Simulation summary

## H3O⁺-assisted hydrolysis of Si(OH)3–CH3 (a cluster mimicking low-k organosilica) at the Si–C bond in water, 1 further explicit water, etchant at 1 mol/L, dissociative path
LC-ωPBE-D3(BJ)/SMD//B3LYP-D4 results
remark: this method missed its lab check; with so few waters the separated reactants lie too high, so the etchant seems too reactive
ΔG(separated reactants → reactant complex) at 25 °C: 20.3 kJ mol⁻¹
Gibbs energy of the first transition state relative to the separated reactants (Si-C breaks and H transfer, 25 °C): 160.2 kJ/mol
Gibbs energy of the first intermediate relative to the separated reactants (with the bond broken and nothing in its place, 25 °C): 140.0 kJ/mol
G(INT2) − G(separated reactants) at 25 °C (bond cleaved, no new bond in its place): 146.9 kJ mol⁻¹
Gibbs free energy of the product complex relative to the separated reactants at 25 °C: -39.2 kJ mol⁻¹

## water-induced splitting of the Si–N linkage of Si(NH2)2(OH)-NHSiH3 (a molecular model of silicon nitride) in aqueous media, 1 extra explicit H2O, pure water, associative mechanism
DLPNO-CCSD(T)/CBS//B3LYP-D4 plus ωB97M-V/SMD solvation results
remark: this method missed its lab check
ΔG(separated reactants → reactant complex) at 25 °C: 15.6 kJ mol⁻¹
free energy of TS1 with respect to the isolated reactants at 25 °C (Si–O formation with 2 H transfers): 82.9 kJ mol⁻¹
ΔG of the first intermediate (adduct) vs. separated reactants at 25 °C: -2.9 kJ mol⁻¹
Gibbs free energy change from the separated reactants to the second intermediate, an adduct, at 25 °C: 52.7 kJ mol⁻¹
ΔG(INT3, adduct) vs. separated reactants at 25 °C: 37.3 kJ mol⁻¹
Gibbs free energy of the fourth transition state (Si-N bond cleavage) relative to the separated reactants at 25 °C: 41.2 kJ mol⁻¹

## the aqueous oxidation of the Si-H bond of Si(OSiH3)(SiH3)2-H (a cluster model of silicon's native oxide) by H2O2 with HF, 3 further explicit waters, etchant at 1 mol/L, its parts already together, multistep oxidation
LC-ωPBE-D3(BJ)/SMD//B3LYP-D4 results
remark: this method missed its lab check
ΔG(separated reactants → reactant complex) at 25 °C: 25.9 kJ mol⁻¹
free energy of TS1 with respect to the isolated reactants at 25 °C (Si–O formation with 3 H transfers): 74.2 kJ mol⁻¹
G(adduct intermediate) − G(separated reactants) at 25 °C: 74.0 kJ mol⁻¹
Gibbs free energy of TS2 (H–O formation, Si–H and O–O cleavage, H transfer) relative to the separated reactants at 25 °C: 127.8 kJ mol⁻¹
Gibbs free energy of the product complex relative to the separated reactants at 25 °C: -422.8 kJ mol⁻¹

## HF2⁻-induced splitting of Zr(OH)3-OZr(OH)3 (ZrO2 model cluster) at its Zr–O bond under aqueous conditions, no extra explicit waters, [etchant] = 1 mol/L, route where the incoming group first coordinates the metal
ωB97M-V/SMD//B3LYP-D4 results
remark: this method missed its lab check; includes the metal's uptake of water; the metal may hold too few waters; with so few waters the separated reactants lie too high, so the etchant seems too reactive; forms with a further bridge, which can be much lower, were left out
ΔG(separated reactants → reactant complex) at 25 °C: 1.7 kJ mol⁻¹
ΔG at 25 °C from the separated reactants to the first transition state (Zr–F bond formation with hydrogen transfer): 4.7 kJ mol⁻¹
Gibbs free energy of the first intermediate (bond intact, new non-water ligand on the metal) relative to the separated reactants at 25 °C: -50.7 kJ mol⁻¹
G(TS2) − ΣG(isolated reactants) for the Zr–F bond-forming step at 25 °C: -35.3 kJ mol⁻¹
Gibbs free energy of the second intermediate (bond intact, new non-water ligand on the metal) relative to the separated reactants at 25 °C: -111.2 kJ mol⁻¹
ΔG(TS3, H transfer) vs. separated reactants at 25 °C: -42.9 kJ mol⁻¹

## the aqueous oxidation of the Ge-Si bond of Ge(SiH3)3-SiH3 (a cluster model of SiGe) by H2O2 with HF, 3 further explicit waters, etchant at 1 mol/L, its parts already together, multistep oxidation
ωB97M-V/SMD//B3LYP-D4 results
remark: this method missed its lab check
ΔG(separated reactants → reactant complex) at 25 °C: 27.4 kJ mol⁻¹
Gibbs energy change on forming the intermediate (bond not yet broken) from the isolated reactants at 25 °C: 106.9 kJ mol⁻¹
Gibbs energy of the second transition state relative to the separated reactants (Ge-O forms, Ge-Si breaks, O-O breaks and 2 H transfers, 25 °C): 118.5 kJ/mol
Gibbs free energy of the product complex relative to the separated reactants at 25 °C: -386.7 kJ mol⁻¹

## the aqueous cleavage of the Si-O bond of Si(OH)3-OH by water (helped by H2SO4), 3 further explicit waters, etchant at 1 mol/L, its parts already together, associative path
PBE0-D3(BJ)/SMD//B3LYP-D4 results
remark: this method missed its lab check
ΔG(separated reactants → reactant complex) at 25 °C: 11.1 kJ mol⁻¹
ΔG of the first intermediate (adduct) vs. separated reactants at 25 °C: 55.9 kJ mol⁻¹
Gibbs free energy change from the separated reactants to the second intermediate, an adduct, at 25 °C: 59.2 kJ mol⁻¹
Gibbs free energy of TS3 (Si-O bond cleavage) relative to the separated reactants at 25 °C: 65.0 kJ mol⁻¹
Gibbs free energy of the product complex relative to the separated reactants at 25 °C: 9.3 kJ mol⁻¹

## the aqueous cleavage of the Si-N bond of Si(OH)3-NHSiH3 (a cluster model of silicon nitride) by acid hydrolysis with H3O⁺, 6 further explicit waters, etchant at 1 mol/L, associative path
ωB97M-V/SMD//B3LYP-D4 results
remark: this method missed its lab check
ΔG(separated reactants → reactant complex) at 25 °C: 14.5 kJ mol⁻¹
ΔG of TS1 for Si-O bond formation at 25 °C with respect to the separate reactants: 34.4 kJ mol⁻¹
G(adduct intermediate) − G(separated reactants) at 25 °C: 14.0 kJ mol⁻¹
free energy of the second transition state (Si–N bond breaking and hydrogen transfer) with respect to the isolated reactants at 25 °C: 32.2 kJ mol⁻¹
Gibbs free energy of the product complex relative to the separated reactants at 25 °C: -39.0 kJ mol⁻¹

## the aqueous cleavage of the Sn-N bond of SnF3-NHSn(OH)3 (a cluster model of the oxidised surface of a nitride of Sn) by water, 3 further explicit waters, in pure water, hydrolysis
ωB97M-V/C-PCM//B3LYP-D4 results
remark: this method missed its lab check; includes the metal's uptake of water; the metal may hold too few waters; forms with a further bridge, which can be much lower, were left out
ΔG(separated reactants → reactant complex) at 25 °C: -192.4 kJ mol⁻¹
Gibbs energy of activation Δ‡G from separated reactants (tin–nitrogen bond cleavage, T = 25 °C): -106.0 kJ mol⁻¹
Gibbs free energy of the product complex relative to the separated reactants at 25 °C: -191.7 kJ mol⁻¹

## aqueous Mo-O scission with H3PO4 as the etching species (MoO2(OH)-OMoO2OH cluster for MoO3), no extra explicit waters, [etchant] = 1 mol/L, route where the incoming group first coordinates the metal
PBE0-D3(BJ)/SMD//B3LYP-D4 results
remark: this method missed its lab check; includes the metal's uptake of water; the metal may hold too few waters; forms with a further bridge, which can be much lower, were left out
ΔG(separated reactants → reactant complex) at 25 °C: -8.8 kJ mol⁻¹
ΔG of TS1 for Mo-O bond formation at 25 °C with respect to the separate reactants: 2.8 kJ mol⁻¹
Gibbs free energy of the first intermediate (bond intact, new non-water ligand on the metal) relative to the separated reactants at 25 °C: -8.3 kJ mol⁻¹
TS2 free energy referenced to the free reactants (H-transfer step, T = 25 °C): 23.2 kJ mol⁻¹
Gibbs free energy of the second intermediate (bond intact, new non-water ligand on the metal) relative to the separated reactants at 25 °C: 20.8 kJ mol⁻¹
Gibbs free energy of TS3 (Mo-O bond cleavage) relative to the separated reactants at 25 °C: 24.3 kJ mol⁻¹

## Si-Si bond of SiH-Si at a corner of an H-terminated ten-atom silicon cluster (a (111) surface model), oxidized by H2O2 in the presence of NH3 in water, stepwise oxidation mechanism, with 3 additional explicit waters, etchant as a preformed complex at 1 M
ωB97M-V/SMD//B3LYP-D4 results
remark: this method missed its lab check
ΔG(separated reactants → reactant complex) at 25 °C: 28.5 kJ mol⁻¹
ΔG of TS1 for Si-O bond formation at 25 °C with respect to the separate reactants: 62.8 kJ mol⁻¹
Gibbs energy change on forming the intermediate (bond not yet broken) from the isolated reactants at 25 °C: 45.9 kJ mol⁻¹
ΔG(isolated reactants → TS2) at 25 °C (Si-O forms while Si-Si and O-O break in TS2): 74.8 kJ mol⁻¹
Gibbs free energy of the product complex relative to the separated reactants at 25 °C: -428.2 kJ mol⁻¹

## attack of water that breaks the Si–Si bond of the SiGe cluster model Si(OH)3-Si(SiH3)2GeH3 in the aqueous phase, 3 additional explicit water molecules, pure water, associative mechanism
ωB97M-V/C-PCM//B3LYP-D4 results
remark: this method missed its lab check
ΔG(separated reactants → reactant complex) at 25 °C: 14.0 kJ mol⁻¹
ΔG of TS1 for Si-O bond formation at 25 °C with respect to the separate reactants: 57.2 kJ mol⁻¹
ΔG of the first intermediate (adduct) vs. separated reactants at 25 °C: 62.3 kJ mol⁻¹
ΔG‡ of TS2 (Si–Si scission, 25 °C) measured from the separated reactants: 76.6 kJ mol⁻¹
ΔG of the second intermediate vs. separated reactants (bond broken, new group bound to the center, 25 °C): 72.1 kJ mol⁻¹
ΔG(TS3, H transfer) vs. separated reactants at 25 °C: 94.1 kJ mol⁻¹

## acetic acid-assisted hydrolysis of the Si-N bond of Si(NHSiH3)2F-NHSiH3 (a cluster model of silicon nitride) in aqueous solution, associative attack at 1 molar etchant, with 3 more water molecules included explicitly
ωB97M-V/C-PCM//B3LYP-D4 results
remark: this method missed its lab check
ΔG(separated reactants → reactant complex) at 25 °C: 30.7 kJ mol⁻¹
ΔG of TS1 for Si-O bond formation at 25 °C with respect to the separate reactants: 55.8 kJ mol⁻¹
ΔG of the first intermediate (adduct) vs. separated reactants at 25 °C: 47.3 kJ mol⁻¹
TS2 free energy referenced to the free reactants (H-transfer step, T = 25 °C): 51.1 kJ mol⁻¹
Gibbs free energy change from the separated reactants to the second intermediate, an adduct, at 25 °C: 38.2 kJ mol⁻¹
ΔG(INT3, adduct) vs. separated reactants at 25 °C: 19.6 kJ mol⁻¹

## aqueous Ge-Si scission with HF as the etching species (GeH2(SiH3)-SiH3 cluster for SiGe), direct mechanism with no adduct intermediate, 2 additional explicit waters, etchant concentration 1 mol/L
r2SCAN-D4/SMD//B3LYP-D4 results
remark: this method missed its lab check
ΔG(separated reactants → reactant complex) at 25 °C: 31.1 kJ mol⁻¹
ΔG‡ relative to separated reactants (Ge–F forming, Ge–Si breaking, 3 H transfers, 25 °C): 181.9 kJ mol⁻¹
Gibbs free energy of the product complex relative to the separated reactants at 25 °C: 26.8 kJ mol⁻¹

## aqueous Si–Si hydrolysis of the silicon model cluster Si(SiH3)F2–SiH3, 4 additional explicit water molecules, pure water, associative mechanism
DLPNO-CCSD(T)/CBS//B3LYP-D4 plus ωB97M-V/SMD solvation results
remark: this method missed its lab check
ΔG(separated reactants → reactant complex) at 25 °C: 29.8 kJ mol⁻¹
ΔG at 25 °C from the separated reactants to the first transition state (Si–O bond formation with hydrogen transfer): 52.9 kJ mol⁻¹
G(adduct intermediate) − G(separated reactants) at 25 °C: 42.2 kJ mol⁻¹
ΔG‡ measured from the separated reactants at 25 °C (TS2: Si–Si scission and H transfer): 89.4 kJ mol⁻¹
Gibbs free energy of the product complex relative to the separated reactants at 25 °C: -96.8 kJ mol⁻¹

## neutral Si–O bond hydrolysis in Si(OSiH3)F2–OSiH3 (SiO2 cluster model) in water, 2 additional explicit water molecules, pure water, associative mechanism
LC-ωPBE-D3(BJ)/SMD//B3LYP-D4 results
remark: this method missed its lab check
ΔG(separated reactants → reactant complex) at 25 °C: 31.9 kJ mol⁻¹
ΔG of TS1 for Si-O bond formation at 25 °C with respect to the separate reactants: 46.2 kJ mol⁻¹
ΔG of the first intermediate (adduct) vs. separated reactants at 25 °C: 25.5 kJ mol⁻¹
TS2 free energy referenced to the free reactants (H-transfer step, T = 25 °C): 59.2 kJ mol⁻¹
Gibbs free energy change from the separated reactants to the second intermediate, an adduct, at 25 °C: 39.0 kJ mol⁻¹
ΔG(INT3, adduct) vs. separated reactants at 25 °C: 46.7 kJ mol⁻¹

## reaction in water in which H2O2 oxidizes the Si–H bond of SiH(SiH3)(OH)–H (a molecular model of silicon), 3 extra explicit H2O, [etchant] = 1 M, multistep oxidation pathway
PBE0-D3(BJ)/SMD//B3LYP-D4 results
remark: this method missed its lab check
ΔG(separated reactants → reactant complex) at 25 °C: 20.9 kJ mol⁻¹
G(adduct intermediate) − G(separated reactants) at 25 °C: 68.9 kJ mol⁻¹
Gibbs free energy of TS2 (H–O formation, Si–H and O–O cleavage, H transfer) relative to the separated reactants at 25 °C: 102.1 kJ mol⁻¹
Gibbs free energy of the product complex relative to the separated reactants at 25 °C: -424.6 kJ mol⁻¹

## oxidation of the Si–H bond in Si(OH)3-H by H2SO5 in aqueous solution, stepwise oxidation mechanism, with 3 additional explicit waters, etchant as a preformed complex at 1 M
PBE0-D3(BJ)/SMD//B3LYP-D4 results
remark: this method missed its lab check
ΔG(separated reactants → reactant complex) at 25 °C: 10.6 kJ mol⁻¹
free energy of TS1 with respect to the isolated reactants at 25 °C (Si–O formation with 2 H transfers): 52.9 kJ mol⁻¹
G(adduct intermediate) − G(separated reactants) at 25 °C: 47.5 kJ mol⁻¹
ΔG(TS2) relative to separated reactants at 25 °C, H–O forms, Si–H breaks, O–O breaks and 2 H transfers: 77.4 kJ mol⁻¹
Gibbs free energy of the product complex relative to the separated reactants at 25 °C: -445.4 kJ mol⁻¹

## the aqueous cleavage of the Si-N bond of SiF2-NH in the ring SiF2NH(SiH2NH) (a cluster model of silicon nitride) by acid hydrolysis with H3O⁺, 3 further explicit waters, etchant at 1 mol/L, direct path with no adduct
PBE0-D3(BJ)/SMD//B3LYP-D4 results
remark: this method missed its lab check
ΔG(separated reactants → reactant complex) at 25 °C: 28.2 kJ mol⁻¹
Gibbs free energy of the product complex relative to the separated reactants at 25 °C: -107.6 kJ mol⁻¹

## attack of aqueous F⁻, accompanied by NH4⁺, that breaks the Si–Si bond of the Si cluster model Si(SiH3)2F-SiH3, extra explicit H2O: 3, etchant: 1 mol/L, preassociated, mechanism: associative
LC-ωPBE-D3(BJ)/SMD//B3LYP-D4 results
remark: this method missed its lab check
ΔG(separated reactants → reactant complex) at 25 °C: 6.4 kJ mol⁻¹
ΔG of TS1 for Si-F bond formation at 25 °C with respect to the separate reactants: 52.5 kJ mol⁻¹
ΔG of the first intermediate (adduct) vs. separated reactants at 25 °C: 8.0 kJ mol⁻¹
ΔG of the second intermediate vs. separated reactants (bond broken, new group bound to the center, 25 °C): 92.8 kJ mol⁻¹
free energy of the third transition state (Si–O bond forming, hydrogen transfer) with respect to the isolated reactants at 25 °C: 94.9 kJ mol⁻¹
Gibbs free energy of the product complex relative to the separated reactants at 25 °C: -69.4 kJ mol⁻¹

## the aqueous cleavage of the Si-N bond of Si(NH2)(OH)2-NH2 (a cluster model of silicon nitride) by H2F3⁻, 3 further explicit waters, etchant at 1 mol/L, associative path
DLPNO-CCSD(T)/CBS//B3LYP-D4 plus ωB97M-V/SMD solvation results
remark: this method missed its lab check
ΔG(separated reactants → reactant complex) at 25 °C: -12.2 kJ mol⁻¹
ΔG at 25 °C from the separated reactants to the first transition state (Si–F bond formation with hydrogen transfer): 24.4 kJ mol⁻¹
ΔG of the first intermediate (adduct) vs. separated reactants at 25 °C: -44.3 kJ mol⁻¹
Gibbs free energy change from the separated reactants to the second intermediate, an adduct, at 25 °C: -43.9 kJ mol⁻¹
free energy of the second transition state (Si–N bond breaking and hydrogen transfer) with respect to the isolated reactants at 25 °C: -28.2 kJ mol⁻¹
Gibbs free energy of the product complex relative to the separated reactants at 25 °C: -68.7 kJ mol⁻¹

## the aqueous oxidation of the In-N bond of In(OH)2(H2O)-NH2 (a cluster model of InN) by Br2, 3 further explicit waters, etchant at 1 mol/L, multistep oxidation
LC-ωPBE-D3(BJ)/SMD//B3LYP-D4 results
remark: this method missed its lab check; includes the metal's uptake of water; the metal may hold too few waters
ΔG(separated reactants → reactant complex) at 25 °C: 25.3 kJ mol⁻¹
first-intermediate Gibbs energy relative to separated reactants, bond unbroken and no new group apart from water on the metal at 25 °C: 1.3 kJ mol⁻¹
Gibbs energy of the third transition state relative to the separated reactants (In-Br forms and In-O breaks, 25 °C): 1.2 kJ/mol
Gibbs free energy of the fourth transition state (In-N bond cleavage) relative to the separated reactants at 25 °C: -14.8 kJ mol⁻¹

## oxidation by aqueous H2O2 plus NH3 of the Si-Si back bond of SiF2-Si on an edge of an H-capped Si10 cluster ((100) model), stepwise oxidation mechanism, with 3 additional explicit waters, etchant as a preformed complex at 1 M
LC-ωPBE-D3(BJ)/SMD//B3LYP-D4 results
remark: this method missed its lab check
ΔG(separated reactants → reactant complex) at 25 °C: 35.5 kJ mol⁻¹
free energy of TS1 with respect to the isolated reactants at 25 °C (Si–O formation with 2 H transfers): 28.0 kJ mol⁻¹
G(adduct intermediate) − G(separated reactants) at 25 °C: -6.1 kJ mol⁻¹
ΔG(isolated reactants → TS2) at 25 °C (Si-O forms while Si-Si and O-O break in TS2): 21.8 kJ mol⁻¹
Gibbs free energy of the product complex relative to the separated reactants at 25 °C: -528.1 kJ mol⁻¹

## Al-P bond oxidation in an aqueous medium with H2O2 as the oxidizing agent (AlP represented by an AlCl2(H2O)-PH2 cluster), 3 extra explicit H2O, [etchant] = 1 M, multistep oxidation pathway
ωB97M-V/SMD//B3LYP-D4 results
remark: this method missed its lab check; includes the metal's uptake of water; the metal may hold too few waters
ΔG(separated reactants → reactant complex) at 25 °C: -4.1 kJ mol⁻¹
first-TS Gibbs energy measured from the separated reactants, 3 H transfers, 25 °C: 32.0 kJ mol⁻¹
first-intermediate Gibbs energy relative to separated reactants, bond unbroken and no new group apart from water on the metal at 25 °C: -63.0 kJ mol⁻¹
G(TS2) − ΣG(isolated reactants) for the Al–O bond-forming step at 25 °C: -35.5 kJ mol⁻¹
Gibbs free energy of the second intermediate (bond intact, new non-water ligand on the metal) relative to the separated reactants at 25 °C: -51.1 kJ mol⁻¹
Gibbs free energy of TS3 (2 H transfers) relative to the separated reactants at 25 °C: -25.0 kJ mol⁻¹

## HF2⁻-induced splitting of SiH2(GeH3)-GeH3 (SiGe model cluster) at its Si–Ge bond under aqueous conditions, associative attack at 1 molar etchant, with 6 more water molecules included explicitly
ωB97M-V/SMD//B3LYP-D4 results
remark: this method missed its lab check
ΔG(separated reactants → reactant complex) at 25 °C: 28.4 kJ mol⁻¹
ΔG of TS1 for Si-F bond formation at 25 °C with respect to the separate reactants: 64.7 kJ mol⁻¹
ΔG of the first intermediate (adduct) vs. separated reactants at 25 °C: 61.9 kJ mol⁻¹
ΔG of the second intermediate vs. separated reactants (bond broken, new group bound to the center, 25 °C): 79.8 kJ mol⁻¹
Gibbs free energy change ΔG from the free reactants to the 3rd intermediate (bond broken, central atom bearing a new group) at 25 °C: 80.2 kJ mol⁻¹
Gibbs free energy of the product complex relative to the separated reactants at 25 °C: -46.1 kJ mol⁻¹